## Al₅Mn(11-20) surface [#167]
r2SCAN results
work function Φ: 4.15 eV

## Pd₆Ca₂Sb(01-15) surface [#166]
r2SCAN results
work function Φ: 3.95 eV

## RuY₂(310) surface [#140]
r2SCAN results
work function Φ: 2.88 eV

## Lu3TlC [Pm-3m], (310) surface
r2SCAN results
work function Φ: 3.14 eV